## GeVAsO6 [P312]
PET-OMat-S (machine-learned potential) results
remark: doubtful: the cell is unstable against strain in DFT
elastic stiffness coefficient c<sub>44</sub>: 36.06 GPa
Poisson's ratio (Voigt–Reuss–Hill average): 0.318
polycrystalline P-wave velocity: 5.901 km s⁻¹
transverse sound velocity v<sub>t</sub> of the polycrystalline aggregate: 3.046 km s⁻¹
Debye temperature derived from elastic moduli: 446.9 K

## CsRb2SbF6 [R3]
DD-r2SCANH results
calculated VBM–CBM gap: 8.23 eV

## Ta<sub>2</sub>Mo<sub>3</sub>N<sub>5</sub> (tantalum molybdenum nitride) [P-6m2]
LDA results
remark: doubtful: it includes the strain energy of another functional's geometry
ΔH<sub>f</sub>: -1.25 eV atom⁻¹

## monoclinic ordered Mg₀.₂₅Cd₀.₇₅Se₀.₂₅S₀.₂₅Te₀.₅ [Pm]
HSE06 results
avg. distance from Se to its 4 NNs: 2.661 Å
avg. distance from S to its 4 NNs: 2.582 Å

## rhombohedral LaCuO<sub>3</sub>, -2.4% uniaxial strain parallel to [0001]
r²SCAN results
room-temperature resistivity: 28.3 μΩ·cm

## BaCuO2 [P4/mmm]
MACE-MPA-0 (machine-learned potential) results
V/N: 15.6 Å³ per atom

## Sc<sub>5</sub>Nb<sub>2</sub>O<sub>12</sub> (scandium niobium oxide) [C2/m], -0.5% biaxial strain parallel to (100)
GGA-PBEsol results
DOS near E<sub>F</sub> (about ±0.4 eV): 0.059 states/eV per atom
E<sub>strained</sub> − E<sub>unstrained</sub>: 0.472 meV per atom
direction-averaged in-plane stress σ<sub>ip</sub> (positive for tension): -1.355 GPa

## Hf<sub>5</sub>Mo intermetallic [Cmmm]
r²SCAN results
min. optical phonon freq. at Γ (imag. as negative): 52.87 cm-1